At the r²SCANh level, Y27SiN26 (space group Fm-3m) shows a ρ_calc of 5.74 g cm⁻³ and an energy relative to competing phases of 86 meV/atom.
According to DFT (r2SCAN), orthorhombic Sc5As2S (space group Pnma, orthorhombic) has a ρ_calc of 4.46 g cm⁻³, an energy relative to competing phases of 8 meV/atom, a cohesive energy Ec of 4.96 eV atom⁻¹ and a DOS at EF of 0.62 per eV per atom.
At the DFT (r2SCAN) level, orthorhombic Pt3Fe5 (space group Cmmm, orthorhombic) shows a ρ_calc of 13.23 g cm⁻³, an energy relative to competing phases of 32 meV/atom, a cohesive energy Ec of 5.28 eV atom⁻¹ and a DOS at EF of 0.56 per eV per atom.
When BaGa2As2 (phase not stated) is measured, the density is 5.53 g/cm³ (200 K, calculated from X-ray cell). At the DFT (r2SCAN) level, BaGa2As2 (space group P21/c) shows a ρ_calc of 5.44 g cm⁻³, an energy relative to competing phases of -29 meV/atom and a cohesive energy Ec of 3.49 eV atom⁻¹.
According to r²SCAN+D4, triclinic Te2O3F2 (space group P-1, triclinic) has a ρ_calc of 5.61 g cm⁻³ and an energy relative to competing phases of -18 meV/atom.
At the DFT (r2SCAN) level, Ru36C (space group P-3m1) (no spin) shows a ρ_calc of 12.28 g cm⁻³, a cohesive energy Ec of 6.28 eV atom⁻¹ and a DOS at EF of 0.792 per eV per atom.
According to DFT (r2SCAN), cubic Ti4ON3 (space group Pm-3m, cubic) has a ρ_calc of 5.44 g cm⁻³, an energy relative to competing phases of 59 meV/atom, a cohesive energy Ec of 6.59 eV atom⁻¹ and a DOS at EF of 0.47 per eV per atom.
At the r²SCAN+rVV10 level, rhombohedral GeSiTe3 (space group R-3, rhombohedral) shows a ρ_calc of 5.53 g cm⁻³, an energy relative to competing phases of 7 meV/atom, a cohesive energy Ec of 3.33 eV atom⁻¹ and a DOS at EF of 0.38 per eV per atom.
According to DFT (r2SCAN), tetragonal Pd2LaGe3 (space group I4/mmm, tetragonal) has a ρ_calc of 7.98 g cm⁻³, an energy relative to competing phases of 64 meV/atom, a cohesive energy Ec of 4.65 eV atom⁻¹ and a DOS at EF of 0.47 per eV per atom.
At the r²SCAN+rVV10 level, orthorhombic PdBaSb2 (space group Cmcm, orthorhombic) shows a ρ_calc of 7.23 g cm⁻³, an energy relative to competing phases of -31 meV/atom, a cohesive energy Ec of 3.98 eV atom⁻¹ and a DOS at EF of 0.29 per eV per atom.
According to r²SCAN+rVV10, tetragonal GaCd2LiTe4 (space group I-4, tetragonal) has a ρ_calc of 5.31 g cm⁻³, an energy relative to competing phases of 4 meV/atom and a cohesive energy Ec of 2.78 eV atom⁻¹.
At the DFT (r2SCAN) level, Nb5Ge3B (space group P63/mcm) shows a ρ_calc of 8.33 g cm⁻³, an energy relative to competing phases of -9 meV/atom, a cohesive energy Ec of 6.19 eV atom⁻¹ and a DOS at EF of 0.49 per eV per atom.
According to DFT (r2SCAN), YZnSn (space group P63/mmc) has a ρ_calc of 6.52 g cm⁻³, an energy relative to competing phases of -62 meV/atom, a cohesive energy Ec of 3.62 eV atom⁻¹ and a DOS at EF of 0.15 per eV per atom.
According to DFT (r2SCAN), orthorhombic Hf4GeC2 (space group Cmcm, orthorhombic) has a ρ_calc of 12.31 g cm⁻³, an energy relative to competing phases of 43 meV/atom, a cohesive energy Ec of 7.26 eV atom⁻¹ and a DOS at EF of 0.33 per eV per atom.
According to DFT (r2SCAN), tetragonal Mn3Lu2Si5 (space group P4/mnc, tetragonal) has a ρ_calc of 7.33 g cm⁻³, an energy relative to competing phases of -15 meV/atom, a cohesive energy Ec of 4.73 eV atom⁻¹ and a DOS at EF of 0.44 per eV per atom.
At the DFT (r2SCAN) level, tetragonal PtNd2O4 (space group I4/mmm, tetragonal) shows a ρ_calc of 9.07 g cm⁻³ and an energy relative to competing phases of 84 meV/atom.